First-principles data

MnFe₂Ga(110) (space group Fm3̄m) (7.9 Å thick film) was studied in HSE06 (remark: not the ground state), where its N(E) within ~0.2 eV of EF equals 0.330 states/eV per atom, its spin polarisation near the Fermi level equals -34.96 % and its maximum site-projected spin moment equals 3.604 μB.
A neutral O interstitial in Li2CrO2F (space group P-3m1) (24-atom cell) was studied in HSE06 (remark: not the ground state), where its computed width of the largest electronic gap close to EF equals 4.210 eV, its computed occupied-unoccupied gap equals 4.210 eV, its total spin moment per cell equals 12 μB and its maximum site-projected spin moment equals 2.601 μB.
Within r2SCAN, a Zn_Al center in Hf₂AlGe₄ (space group P4̄m2) (25% Zn doping) is found to have a lattice parameter a of 3.744 Å, a c-axis lattice parameter of 9.256 Å, an average bond length at the dopant site (4 nearest neighbors) of 2.473 Å and a relative change in volume per atom of -0.496 %.
Within v2-sregTM, a Bi_Ge center in BaSrGeSe₄ (space group P2₁/m) (1 in every 4 substituted) is found to have a total spin moment per cell of 0.998 μB and a maximum site-projected spin moment of 0.167 μB.
Ta₃NbW₃ (space group Amm2) was studied in PBEsol (remark: doubtful: it relaxed to a cell whose proportions differ from the given one's by over 8%), where its N(E) within ~0.4 eV of EF equals 0.795 states/eV per atom and its mixing energy relative to Ta₄W₃ and Nb₄W₃ in the I4/mmm structure equals 0.489 meV atom⁻¹.
Within r2SCAN, a Sb_Te center (site 3 of 4) in Cd₅ZnTe₆ (space group R3) (1 in every 12 substituted) is found to have a substitution energy of 1.78 eV.
AgSn₄Sb₅(110) (space group I4/mmm) (12.0 Å thick film) was studied in r2SCAN, where its specific surface energy equals 0.27 J m⁻².
A La_Ca center in CaYPd₆ (space group P4/mmm) (1 in every 4 substituted) was studied in r2SCAN, where its lattice parameter a equals 4.109 Å, its c-axis lattice parameter equals 8.215 Å, its average bond length at the dopant site (12 nearest neighbors) equals 2.942 Å and its relative change in volume per atom equals 0.996 %.
Within r2SCAN, ordered Mn₄OsSi₀.₅Ge₀.₅ (space group C2/m) is found to have a total magnetic moment per atom of 2.27 Bohr magnetons per atom.
Within LDA, a Pb_In center (site 1 of 2) in ScInAlN₃ (space group P3m1) (1 in every 6 substituted) (remark: doubtful: it includes the strain energy of another functional's geometry) is found to have a substitution energy of 2.03 eV.
Within r2SCAN, Ba₂CrO₃F(100) (space group P4/nmm) (3.9 Å thick film) is found to have an ionization potential (IP) of 2.34 eV.
P substituting for S (site 2 of 2) in Pt3S2Se2Te2 (space group P3m1) (1 in 8) was studied in optB88-vdW, where its N(E) within ~0.4 eV of EF equals 0.293 states/eV per atom.
Within HSE06, Au substituting for Ag in LiAgGa2S4 (space group I-4) (1 in 4) is found to have a computed width of the largest electronic gap close to EF of 2.877 eV and a computed occupied-unoccupied gap of 2.877 eV.
Within MACE-MPA-0 (machine-learned potential), ordered Mg₀.₅Cd₀.₂₅Zn₀.₂₅O (space group P3m1) is found to have a frequency of the lowest Γ-point optical mode (negative values denote imaginary frequencies) of 51.47 cm⁻¹.
Within r2SCAN+D3(BJ), a Cᵢ⁰ center in CaY₈ (space group I4/mmm) (Y-rich case, periodic cell with 27 atoms) is found to have a defect formation enthalpy ΔHf of -1.11 eV.
Within HSE06, Ba₄Mg₃ (space group Cmmm) is found to have a N(E) within ~0.4 eV of EF of 1.158 states/eV per atom.
A V_La⁰ center (next to 1 As, 2 S and 3 Te) in La₈AsTe₄S₃ (space group R3̄m) (32-atom host supercell) was studied in LDA, where its N(E) within ~0.4 eV of EF equals 0.409 states/eV per atom.
Within SevenNet-l3i5 (machine-learned potential), a Se_S⁰ center (site 2 of 3) in TaMoS₃Se (space group R3m) (24-atom cell, μi = μi(pure element)) (remark: doubtful: it includes the strain energy of another functional's geometry) is found to have a defect formation enthalpy ΔHf of 0.51 eV.
Ti₂Fe (space group I4/mmm) was studied in r2SCAN+rVV10, where its volume per atom equals 13.9 A^3/atom.
Within TASK, NaAgC₂ (space group P4/mmm) is found to have a direction-averaged hole mass mh (harmonic mean) of 1.035 m_0.
vanadium oxyphosphate (VPO₅) (space group P4/nmm) was studied in r2SCAN+D3(BJ), where its direction-averaged hole mass mh (harmonic mean) equals 1.886 m_0.
A V_Al⁰ center in TiAlN₂ (space group I4̄2d) (32-atom cell, μi = μi(pure element)) was studied in WC (remark: doubtful: it includes the strain energy of another functional's geometry), where its defect formation enthalpy ΔHf equals 2.08 eV.
Sc4TiN4 (space group I4/m) was studied in PET-OMat-S (machine-learned potential) (remark: without LO-TO splitting), where its ω_max(Γ) equals 582 cm⁻¹.
A Ta_Nb center (site 4 of 4) in Nb₁₅Rh (space group Pm3̄m) (1 in every 30 substituted) was studied in r2SCAN, where its substitution energy equals -0.01 eV.